Simulation summary

amorphous Ga-Zn oxide (Ga:Zn = 5:1), O atom (bonded to 3 Ga at 1.84 to 1.89 Å), defect-free, quenched sample 4 | r2SCAN meta-GGA (remark: such values missed their lab check; a learned potential made the glass) | quadrupole coupling C_Q of ¹⁷O 5.53 MHz | field-gradient asymmetry η 0.20
OH-terminated α-cristobalite SiO2(101) with 4.9 single Si-OH groups per nm², band of the O-H stretch of OH bonded to Hf (the higher in wavenumber of 2 such; one mode per cell) at the reacting site before the step O-HfCl(OH)2* + H2O → O-Hf(OH)3* + HCl (earlier: HfCl4 binds at O-H and loses Cl as HCl, then H2O replaces the grafted group's Cl with OH, releasing HCl (twice)), 1.6 nm² surface cell | DFT (PBEsol) (remark: such values missed their lab check in r2SCAN+rVV10) | harmonic wavenumber 3754 cm-1
bare m-ZrO2(-111), etch step SF4(g) → F (on 1 Zr) + SF3 (on 1 O and 2 Zr) (SF4 breaking its S-F bond), cell area 1.33 nm² | rev-vdW-DF2//r²SCAN+rVV10 (remark: not checked against measurements) | adsorption energy before reaction (negative if bound) -0.83 eV | reaction energy (from the separated reactants to the product) -2.71 eV
ordered Hf0.5Zr0.5O2 (space group Pc, monoclinic), Mg_{Hf}–Ta_{Hf} center, ordered alloy, lowest-energy configuration for each charge state | HSE06 hybrid DFT (remark: not checked against measurements) | lowest principal value of the elastic dipole (positive if it expands the crystal) (charge -1, Fermi level at the valence band top) -5.6 eV | middle principal value of the elastic dipole (positive if it expands the crystal) (charge -1, Fermi level at the valence band top) -1.3 eV | highest principal value of the elastic dipole (positive if it expands the crystal) (charge -1, Fermi level at the valence band top) -0.1 eV
baddeleyite-type HfO2, N_{O}–Ti_{Hf} center, charge state +3, at the O site coordinated by 3 Hf at 2.04–2.14 Å | r2SCAN meta-GGA (remark: such values missed their lab check) | initial-state O 1s binding-energy shift from the perfect crystal (one atom 3.2 Å from the defect's centre, the higher in value of 2 sorts there) 0.90 eV | initial-state O 1s binding-energy shift from the perfect crystal (mean over 2 atoms 3.4 Å from the defect's centre, the lower in value of 2 sorts there) 0.59 eV | initial-state O 1s binding-energy shift from the perfect crystal (one atom 3.4 Å from the defect's centre, the higher in value of 2 sorts there) 0.71 eV | initial-state O 1s binding-energy shift from the perfect crystal (one atom 4.2 Å from the defect's centre) 0.96 eV
a 6-layer stack of MoS2 in AbA BcB CaC AbA BcB AbA stacking, sites lettered from the bottom, anions in capitals | rev-vdW-DF2 with spin-orbit coupling (remark: not checked against measurements) | share of the valence band maximum on layer 6 from the bottom 10 % | conduction band minimum relative to the vacuum above (at 0.56 of the way from Γ to K) -4.691 eV | share of the conduction band minimum on layer 1 from the bottom 30 % | share of the conduction band minimum on layer 2 from the bottom 39 % | share of the conduction band minimum on layer 3 from the bottom 22 % | share of the conduction band minimum on layer 4 from the bottom 7 %
Al3Sc (space group Pm-3m, cubic), random substitution of aluminum by germanium, 8% of Al sites, equivalent to 5.8 per 100 total lattice sites | r²SCAN on PBEsol geometries | rough share of the projected density of states at the Fermi level (on Sc) 64 % | rough share of the projected density of states at the Fermi level (on Al) 29 % | rough share of the projected density of states at the Fermi level (on Ge) 7 %
amorphous In-Ga-Zn-O (In:Ga:Zn = 3:1:2), O atom (of a hydroxyl; neighbours Zn at 2.08 Å (which has 5 O), In at 2.16 Å (6 O); H at 0.976 Å; 0.98 Å from the defect) at interstitial H (charge +1; as a hydroxyl; nearest metals In at 2.4 Å, In at 2.4 Å, Ga at 2.4 Å, Zn at 2.6 Å and Zn at 3.2 Å) | r²SCAN with a full core hole (remark: such values missed their lab check; a learned potential made the glass) | shift of the onset of the O K-edge absorption (relative to the same atom without the defect) 2.09 eV | shift of the centroid of the O K-edge absorption (relative to the same atom without the defect) 0.65 eV
hydrolysis of the In–P bond in the InP cluster model In(OH)2(H2O)-PH2 by H2O in aqueous solution, extra explicit H2O: 3, medium: pure water, reaction: hydrolysis | PBE0-D3(BJ)/SMD//B3LYP-D4 (remark: this method missed its lab check; the metal has fewer neighbors than in many solids, so may react far more easily than its film; the metal may hold too few waters; ωB97M-V's barriers on metals are below measured ones) | Gibbs energy barrier at 25 °C (largest rise from the reactants or any minimum reached first) 78.0 kJ/mol | log10 of the Eyring rate per bond in s⁻¹ (25 °C, in pure water) -0.9
am-InGaZnO4, O atom (bonded to 2 In, 1 Ga and 1 Zn; 3.37 Å from the defect) at interstitial H (charge +1; as a hydroxyl; nearest metals Ga at 2.3 Å, In at 2.5 Å, Zn at 2.5 Å, In at 2.8 Å and In at 3.4 Å) | r2SCAN meta-GGA (remark: such values missed their lab check; a learned potential made the glass; includes a lasting rearrangement of the glass; the sign means little, as η is near 1) | quadrupole coupling C_Q of ¹⁷O -2.37 MHz | field-gradient asymmetry η 0.94
cubic CdTe, V_{Te}–H_{i} center, lowest-energy configuration for each charge state | DD-r²SCAN (remark: not checked against measurements) | relaxation volume (charge -1, Fermi level at the valence band top) -40.7 Å³ | relaxation volume (charge -1, Fermi level at the conduction band bottom) -54.0 Å³ | slope of the formation energy with tensile biaxial strain in the (001) plane (charge -1, Fermi level at the valence band top, minimum over orientations) 25 meV/% | slope of the formation energy with tensile biaxial strain in the (001) plane (charge -1, Fermi level at the valence band top, maximum over orientations) 161 meV/% | slope of the formation energy with tensile strain under uniaxial stress along [110] (charge -1, Fermi level at the valence band top, minimum over orientations) 12 meV/% | slope of the formation energy with tensile strain under uniaxial stress along [110] (charge -1, Fermi level at the valence band top, maximum over orientations) 82 meV/%
monoclinic Ga2O3, Se_{O} defect, off-site Se on a threefold O site with two octahedral Ga neighbors, q = +2, no phonon scattering by free carriers, averaged over crystal directions | PBEsol (partly with r²SCAN force constants) + T-matrix and Boltzmann transport (remark: the same calculation in r2SCAN missed its lab check on dopants that give free carriers; the defect's scattering is probably a little low) | threshold defect concentration (lowering the lattice thermal conductivity at 300 K by 10%) 2e+19 cm⁻³ | threshold defect concentration (lowering the lattice thermal conductivity at 300 K by 50%) 3.1e+20 cm⁻³
cubic GaP, Te_{P}–V_{Ga} center, lowest-energy configuration for each charge state | HSE06 hybrid DFT (remark: not checked against measurements) | transition level above valence band (-1/-2) 0.85 eV | pressure coefficient of the transition level's height above the valence band (-1/-2) -14 meV/GPa | pressure coefficient of the transition level's depth below the conduction band (-1/-2) -6 meV/GPa
amorphous In-Ga-Zn-O (In:Ga:Zn = 3:2:1), Ga atom (bonded to 4 O; 3.32 Å from the defect) at an O vacancy holding one H (charge -1; as H on metal; the missing O was bonded to 2 In, 1 Ga and 1 Zn; nearest metals Zn at 1.8 Å, Ga at 2.0 Å, In at 2.2 Å, In at 2.6 Å and In at 3.3 Å) | r2SCAN meta-GGA (remark: such values missed their lab check; a learned potential made the glass; it may ionize in a larger cell; metals trap two of the electrons, and in HSE06 such forms are almost never as stable as charge +1; includes a lasting rearrangement of the glass; the sign means little, as η is near 1) | quadrupole coupling C_Q of ⁷¹Ga -15.6 MHz | field-gradient asymmetry η 0.98
zinc blende Zn0.67Mg0.33O with Sc on 4.17% of the cation sites and compensating vacancies on 2.08% of the cation sites, stress-free, one quasi-random Zn29Mg16Sc2O48 cell | r²SCAN+rVV10 | effective coordination number of O 3.9 | mean bond length of O 1.967 Å
aqueous conversion of [Ta(C5H9NO2)(OH)5] (octahedral, singlet, ligand bound by 1 carboxyl O, protonated at amine N) to [Ta(C5H8NO2)(OH)4] (octahedral, singlet, ligand bound by 1 amine N and 1 carboxyl O), balanced by liquid water; ligand, in any protonation state: L-prolinate | PBE0-D3(BJ)/SMD//B3LYP-D4 with no outer waters (remark: not checked against measurements) | standard Gibbs energy change at 25 °C -18.2 kJ/mol
amorphous InGaO_x (In/Ga = 1/5), O atom (bonded to 2 In and 1 Ga; 2.75 Å from the defect) at an O vacancy (charge 0; the missing O was bonded to 3 Ga; nearest metals Ga at 1.5 Å, Ga at 2.0 Å, Ga at 2.1 Å, In at 3.5 Å and Ga at 3.7 Å) | HSE06 on r²SCAN geometries (remark: such values missed their lab check; a learned potential made the glass) | quadrupole coupling C_Q of ¹⁷O 5.66 MHz
anatase TiO2 (space group I41/amd, tetragonal), Mg_{Ti} defect, net spin moment: 1 μB for charge +1, 0 μB for charge 0 | HSE06 hybrid DFT (remark: the same atoms are lower as another defect; the host itself traps this carrier about as well) | transition level above valence band (+1/0) 0.82 eV | transition level below conduction band (+1/0) 2.85 eV
ordered Ga0.5Al0.5Sb (space group P-4m2, tetragonal), Sn_{Al} defect, ordered alloy, under the most favorable growth conditions for the defect, Δμ_Sn = -0.01 eV and Δμ_Al = -0.48 eV relative to the elemental phases | r²SCAN+rVV10 with HSE06 band edges (remark: not checked against measurements) | formation energy with Fermi level at valence band top (charge +1) -0.29 eV | formation energy with Fermi level at valence band top (charge -1) 2.43 eV | formation energy with Fermi level in mid gap 0.26 eV
intermediate in the aqueous oxidation of the Si-P bond of SiH2(OH)-PH2 (a cluster model of phosphorus-doped silicon) by H2O2 with HF, 3 further explicit waters, etchant at 1 mol/L, its parts already together, multistep oxidation; at this point: adduct | ωB97M-V/SMD//B3LYP-D4 | Si-P Wiberg bond order (bond to the leaving group) 0.96 | intrinsic atomic orbital charge on the central Si 0.97 e | intrinsic atomic orbital charge on the leaving P -0.17 e
TiSi (space group Pnma, orthorhombic), (010) surface plane, FeB-type structure, axes b < c < a, 18.2 Å slab, relaxed in the 1×1 cell, cut between atomic planes 1.82 Å apart, with Ti and Si outermost on both sides, for the Si atom 1.94 Å below the outermost atom | r2SCAN meta-GGA | outward displacement from the bulk site -0.03 Å | lateral displacement from the bulk site 0.02 Å | Bader charge -1.32 e | shortest Si-Si distance 2.365 Å
LaCl3(10-10), reaction La(OCH3)2* + Cl* + CH3OH(g) → La(OCH3)3* + HCl(g) at a top La atom (originally bonded to 8 Cl), 1.96 nm² cell | HSE06-D3(BJ)//r²SCAN+rVV10 (remark: not checked against measurements; a state may be metastable) | reaction energy of the ligand's uptake 0.77 eV
hydrolysis of the Ge–Si bond in the SiGe cluster model Ge(OH)F2-SiH3 by H2O in aqueous solution, competing associative path, not the lowest found, 3 extra explicit waters, pure water | ωB97M-V/C-PCM//B3LYP-D4 (remark: this method missed its lab check; rough, as a constrained structure stands in for a saddle; ωB97M-V's barriers for Ge and SiGe are far above those from measured etch rates) | Gibbs energy barrier at 25 °C (largest rise from the reactants or any minimum reached first) 210.9 kJ/mol
gas-phase dissociative electron attachment e⁻ + Mo(CO)5(SMe2) → Mo(CO)5⁻ + Me2S | PBE0-D3(BJ)//ωB97X-D3(BJ) (remark: not checked against measurements) | thermochemical threshold energy at 0 K -0.58 eV
amorphous InZnO_x (In/Zn = 1/5), O atom (bonded to 4 Zn; 3.03 Å from the defect) at an O vacancy (charge +2; the missing O was bonded to 1 In and 3 Zn; nearest metals Zn at 2.2 Å, In at 2.3 Å, Zn at 2.3 Å, Zn at 2.5 Å and Zn at 3.3 Å) | r2SCAN meta-GGA (remark: such values missed their lab check; a learned potential made the glass; the sign means little, as η is near 1) | quadrupole coupling C_Q of ¹⁷O 1.84 MHz | field-gradient asymmetry η 0.90
bare Mo(110), O atom (bonded to C; one of 2 alike) of intact adsorbed dicobalt hexacarbonyl tert-butylacetylene, coverage 0.65 per nm² | r²SCAN on r²SCAN+rVV10 geometries (remark: partly dissociated, with a bond stretched by over 18%) | Bader charge of O (ground state) -1.14 e
alpha-Al2O3 (space group R-3c), Ga on Al's site next to Si on Al's site, charge 0, spin 1/2, about C3 symmetry, nucleus: Ga with 3 O at 1.96 Å, part of the defect and with the most spin | HSE06 hybrid DFT (remark: this charge is never the stable one) | quadrupole coupling eQVzz/h of ⁶⁹Ga 34.2 MHz | field-gradient asymmetry η 0.00 | net spin on the atom (in its Voronoi cell) 0.446 electrons | net s spin on the atom (in its PAW sphere) 0.422 electrons | net p spin on the atom (in its PAW sphere) 0.006 electrons | net d spin on the atom (in its PAW sphere) 0.005 electrons
amorphous GaZnO_x (Ga/Zn = 1/2), Ga atom (bonded to 4 O; 3.67 Å from the defect) at interstitial H (charge -1; as H on metal; nearest metals Zn at 1.6 Å, Zn at 1.7 Å, Ga at 2.5 Å, Zn at 2.9 Å and Zn at 2.9 Å) | r2SCAN meta-GGA (remark: such values missed their lab check; a learned potential made the glass; usually not the lowest form at this charge; includes a lasting rearrangement of the glass) | quadrupole coupling C_Q of ⁷¹Ga -25.1 MHz | field-gradient asymmetry η 0.66
Ag (space group Fm-3m), Cl trapped at a vacancy, Cl next to 12 Ag | r²SCAN+rVV10 on rescaled r²SCAN geometries (remark: not checked against measurements) | binding energy of interstitial Cl to the vacancy (positive if they attract, without zero-point energy) 3.12 eV | binding energy of interstitial Cl to the vacancy (positive if they attract, with zero-point energy from r2SCAN) 3.14 eV
MoSi2 (space group I4/mmm, tetragonal), Hf_{Si} defect | PBEsol on r²SCAN geometries (remark: not checked against measurements; may not be converged with the cell's size) | solution energy (against bulk Hf and bulk Si) 1.94 eV
3C-SiC (space group F-43m), Au on Si's site, 3C polytype, charge -1, spin 1, about C3v symmetry, nucleus: Si with 4 C at 1.85 to 1.90 Å, 3.09 Å from the atom with the most spin, mean of 6 alike | PBEsol on HSE06 geometries (remark: the ground state is unsure; the isotropic part lacks core polarization) | isotropic ²⁹Si hyperfine coupling a 3.05 MHz | axial ²⁹Si hyperfine coupling b (A∥ = a + 2b) -0.29 MHz
HfN (space group Fm-3m, cubic), freestanding (111) thin film (t = 0.39 nm), 3 atomic layers, symmetric Hf termination | r2SCAN meta-GGA (remark: magnetic here, unlike the bulk, perhaps spuriously) | largest atomic magnetic moment 0.26 μB | lowest atomic magnetic moment (negative if opposed to the largest) 0.01 μB | net sum of the atomic magnetic moments (per 3-atom cell) 0.53 μB